Calculated properties

According to HSE06, the (010) face of strontium cadmium arsenide (Sr2CdAs2) in Cmc21, no. 36 (Sr termination above As and Cd, from the bulk band edges) has a CBM depth below vacuum of 2.13 eV.
According to r2SCAN, the (0001) surface of Mg3Ta6O11 in P-3m1 (ending in Mg over Mg and 3 O, from the bulk band edges) has a CBM depth below vacuum of 3.17 eV.
At the r²SCAN+rVV10 level, the (1-12) C10H9AgF3N3O3S surface in P-1, no. 2 (2 F termination above H (out of 4 H), H, C (out of CONH), C (out of C4ON), CF, ON (out of CONS), half a plane of C4H6, CS (out of CONS), C, C3ON (out of C4ON), ONH (out of CONH), Ag, 3 H (out of 4 H) and 2 F) shows an outward relaxation of surface F atoms relative to the slab center of 0.09 angstrom.
At the r2SCAN level, the (100) surface of LaBi3Mn4O12 in Pm (ending in 2 O over O and Bi2Mn2) shows a work function φ of 4.53 eV.